formula & symmetry & system & functional & calculated lowest direct bandgap [eV] \\
\hline
monoclinic TlCl2Br & Cm, No. 8 & under 1.5 GPa pressure & B1WC & 2.949 \\
tetragonal Al3BN2P2 & P-4m2, No. 115 & - & HSE06 & 1.235 \\
HfSnSSe3 & P3m1 & at 2 GPa & HSE06+D3 & 2.041 \\
hexagonal LiAlS2 & P6_3/mmc, No. 194 & - & HSE06 & 3.331 \\
tetragonal CsPbBr3 & I4/mcm, No. 140 & +1.6% (110) biaxial strain, out-of-plane dimension fixed & revTPSS & 2.026 \\
NbSe2H & R3m & - & SOGGA & 1.699 \\
orthorhombic Zn5SeTe4 & Imm2, No. 44 & - & GW (G₀W₀@r2SCAN) & 2.289 \\
monoclinic Ba2SrPbSe4 & P2/m, No. 10 & - & HSE06 & 2.950 \\
monoclinic LaO2 & C2/m, No. 12 & - & CAM-B3LYP & 8.877 \\
trigonal CsSrTlCl6 & P312, No. 149 & - & LDA & 2.547 \\
Ruddlesden–Popper Sr3Ti2O7 & I4/mmm, No. 139 & -1.6% equibiaxial strain in (001) & r2SCAN+D3(BJ)-ATM & 2.700 \\
tetragonal Be2SeTe & I-42d, No. 122 & +0.75% equibiaxial strain in (100) & B3PW91 & 3.466 \\